First-principles data

1. Pd-Ag-Au compound PdAg$_5$Au$_2$ in Cm, monoclinic: r²SCAN intraband plasma frequency 6.65 eV, square root of the mean-square Fermi velocity 11.0 ×10⁵ m/s, interconnect figure of merit ρλ 12.7 ×10⁻¹⁶ Ω m², smallest principal plasma frequency 6.45 eV, highest plasma frequency ω$_p$ in any direction 6.97 eV, electrical resistivity times electron mean free path (ρ·λ) for transport along the best axis 11.7 ×10⁻¹⁶ Ω m²
2. Y3Pt2Si3 in Cmcm: r²SCAN bulk modulus K 114 GPa
3. barium plutonium oxide Ba$_3$Pu$_2$O$_7$ in C2/m, monoclinic: r2SCAN+U volume per atom 18.1 Å³ per atom
4. calcium copper silicide Ca$_3$Cu$_4$Si$_4$ in Immm, orthorhombic: r²SCAN intraband plasma frequency 4.46 eV, square root of the mean-square Fermi velocity 6.04 ×10⁵ m/s, interconnect figure of merit ρλ 15.4 ×10⁻¹⁶ Ω m², smallest principal plasma frequency 3.73 eV, highest plasma frequency ω$_p$ in any direction 5.00 eV, electrical resistivity times electron mean free path (ρ·λ) for transport along the best axis 12.6 ×10⁻¹⁶ Ω m²
5. AgSbH2Cl8 in C2/m: HSE computed VBM–CBM gap 2.29 eV
6. Y$_8$P$_3$Se$_4$S in R$\bar{3}$m, rhombohedral: r²SCAN n(Y 4d) per atom summed over filled states 2.1, n(P 3p) per atom summed over filled states 3.9, barycentre of the filled part of the P 3p band referenced to the Fermi energy -3.53 eV, n(Se 4p) per atom summed over filled states 4.7, barycentre of the filled part of the Se 4p band referenced to the Fermi energy -4.76 eV, n(S 3p) per atom summed over filled states 4.7
7. strontium iridium aluminum silicide Sr$_2$Ir$_4$AlSi$_3$ in P$\bar{4}$m2, tetragonal: r²SCAN dip position in the reflection spectrum 520 nm, reflectance at the dip 44 %
8. Pd-Cu-Au compound Pd$_{12}$CuAu$_3$ in P4/mmm, tetragonal: r²SCAN magnetic moment per atom 0.15 μB/atom
9. Cs2PaF7 in C2/c: r²SCAN bulk modulus K 35 GPa
10. RbMgRhCl6 in P312: r2SCAN+rVV10 Cl quadrupolar coupling constant C$_Q$ (absolute value) 34.3 MHz, highest nuclear quadrupole resonance frequency of chlorine 17.9 MHz
11. Sc-Co-Ni-Sn compound Sc$_3$Co$_2$NiSn$_3$ in P$\bar{6}$2m, hexagonal: r²SCAN intraband plasma frequency 2.35 eV, square root of the mean-square Fermi velocity 2.76 ×10⁵ m/s, interconnect figure of merit ρλ 27.2 ×10⁻¹⁶ Ω m², smallest principal plasma frequency 1.78 eV, highest plasma frequency ω$_p$ in any direction 3.20 eV, electrical resistivity times electron mean free path (ρ·λ) for transport along the best axis 16.0 ×10⁻¹⁶ Ω m²
12. ordered Cs$_{0.5}$Rb$_{1.5}$ThTe$_3$ in C2/m, monoclinic: r2SCAN+rVV10 thorium 5f band centre (filled states only, valence band top at zero) -0.96 eV, n(Te 5s) per atom summed over filled states 1.7, tellurium 5s band centre (filled states only, valence band top at zero) -9.87 eV, n(Te 5p) per atom summed over filled states 4.8, tellurium 5p band centre (filled states only, valence band top at zero) -1.38 eV
13. silver palladium oxide AgPdO$_3$ in Cmmm, orthorhombic: r²SCAN average imaginary part of the interband relative permittivity (800–2500 nm) 10
14. sodium europium molybdate in I$\bar{4}$, tetragonal: r²SCAN Eu magnetic moment 5.98 Bohr magnetons
15. La-Sc-Fe compound LaSc$_3$Fe in Pm$\bar{3}$m, cubic: r²SCAN average Bader volume per La atom 32.1 Å³, average Bader volume per Sc atom 16.6 Å³, average Bader volume per Fe atom 41.9 Å³
16. Fe2CoPtN in P4/mmm: r²SCAN DOS(E$_F$) 0.55 per eV per atom
17. silver palladium sulfide AgPdS$_4$ in P2/c, monoclinic: r²SCAN mean Bader effective charge Q$_B$ of Ag 0.52 e, mean Bader effective charge Q$_B$ of Pd 0.42 e, mean Bader effective charge Q$_B$ of S -0.23 e
18. InVCl2F in P4/mmm: r2SCAN + spin-orbit coupling vanadium orbital moment m$_{orb}$ for S ∥ c -0.027 Bohr magnetons, orbital moment μ$_L$ of V for spins parallel to the a axis -0.028 Bohr magnetons
19. K$_2$Fe(HPO$_4$)(H$_2$PO$_4$)F$_2$ in P2$_1$, monoclinic: r2SCAN+U shifted to the HSE06 gap n(0) 1.57, electronic dielectric constant 2.48, refractive index at 589 nm 1.59, optical birefringence (λ → ∞) 0.048, birefringence Δn at 589 nm 0.052, ν$_d$ 43
20. In-Sn-Bi compound In$_4$SnBi$_4$ in I4/m, tetragonal: r2SCAN+rVV10 minimum In–Bi interatomic distance 3.17 angstrom, minimum In–Sn interatomic distance 3.29 angstrom
21. potassium calcium vanadium fluoride K$_3$Ca$_2$VF$_9$ in P$\bar{3}$m1, trigonal: r2SCAN+U Ca-site V$_{zz}$ -0.24 ×10²¹ V/m², Ca-site field-gradient asymmetry parameter 0.00, Ca quadrupolar coupling constant C$_Q$ (absolute value) 0.237 MHz, highest nuclear quadrupole resonance frequency of calcium 0.051 MHz, V-site V$_{zz}$ 0.148 ×10²¹ V/m², V-site field-gradient asymmetry parameter 0.00
22. LiYOTe in P4/nmm, tetragonal: r²SCAN in-plane (ab) electron effective mass 1.2 m_e, electron effective mass along [001] 0.83 m_e
23. Ti3Ni12Sb in P4/mmm: r²SCAN formation energy from the elements -0.36 eV per atom
24. HfTi2P in Cmcm: r²SCAN bare Drude plasma energy 2.86 eV, unscreened plasma energy (minimum over polarisation directions) 2.26 eV, lowest plasmon energy ħω_pl 19.33 eV, fraction of incident sunlight absorbed by an opaque specimen 46 %, fraction of daylight transmitted by a 10-nm-thick film 27 %, width of the photon-energy range with hyperbolic dispersion 0.00 eV